According to GGA-PBEsol, Zr<sub>5</sub>Se<sub>5</sub>O<sub>3</sub> (Cm, no. 8) has an energy of formation of -2.01 eV/atom. According to r²SCAN, the (001) face of layered perovskite K<sub>2</sub>NiF<sub>4</sub> (19.4 Å thick film) (remark: not the ground state) has an ionization energy of 4.39 eV. At the DFT-LDA level, C substituting for N (site 2 of 5) in Ga2Al4N5As (Cm) (1 in 10) shows a density of states within about 0.4 eV of the Fermi level of 0.026 states/eV per atom. According to GGA-PBEsol, Co<sub>3</sub>Ni<sub>3</sub>In<sub>2</sub> (Fmmm, no. 69) has an energy of formation of 0.10 eV/atom. At the r²SCAN+D3(BJ)-ATM level, molybdenum on the niobium site (Mo<sub>Nb</sub>) (6-fold site) in Dion–Jacobson phase CsSr<sub>2</sub>Nb<sub>3</sub>O<sub>10</sub> (1/6 substitution) (remark: doubtful) shows a net spin moment of the cell of 0.375 μB and a largest spin moment on one atom of 0.135 μB. At the r²SCAN level, the (010) face of Sr<sub>3</sub>Al<sub>2</sub>Ge<sub>2</sub> (Immm, no. 71) (12.0 Å thick film) shows a mean distance to the nearest neighbour of 2.857 Å, a distance between the film's outermost nuclei of 10.14 Å and a shortest distance between two atoms of 2.504 Å. At the HSE level, the (010) face of TlInF<sub>3</sub> (C2/m, no. 12) (8.7 Å thick film) shows an electron affinity of 2.87 eV. According to GGA-PBEsol, NbW<sub>3</sub> (Immm, no. 71) has a bulk modulus of 287 GPa.